Simulation summary

crystal & system & functional & remark & net growth per cycle (GPC) of Mo at 100 °C [atoms/nm²] & net growth per cycle (GPC) of Mo at 200 °C [atoms/nm²] & net growth per cycle (GPC) of Mo at 300 °C [atoms/nm²] \\
\hline
two-step (AB) thermal ALD of Mo on single-crystal Mo(111), A = MoCl₅, B = CH₃OH & doses: 10 Pa for 2 s then 100 Pa for 10 s, with 5 s purges & a mean-field microkinetic model on r2SCAN+rVV10//rev-vdW-DF2 (worse than guessing on published processes) & this model missed its lab check; saturation is unsure, as dense layers rebuild the surface; no growth of Mo, with solid MoCl2 favoured; that may be false, as this functional puts deposition too far uphill & 0.00 & 0.00 & 0.00 \\